1. (110) GeIn2N4Zn surface (I-42m): r²SCAN (remark: from the mean of two faces 0.9 eV apart) EA (semi-local DFT) 4.97 eV, ionisation energy I at the semilocal level 5.74 eV
2. (01-1) BiO4Zr surface (P-1): r²SCAN EA (semi-local DFT) 4.69 eV, ionisation energy I at the semilocal level 6.16 eV
3. Mg4TeSe2S (P-4m2), (100) surface: r2SCAN+rVV10 EA (semi-local DFT) 3.33 eV, ionisation energy I at the semilocal level 5.82 eV
4. (310) Ga2InN3 surface (Cmc2_1): r2SCAN+rVV10 (remark: about 0.4 eV more on a face of like energy) EA (semi-local DFT) 4.36 eV, ionisation energy I at the semilocal level 5.75 eV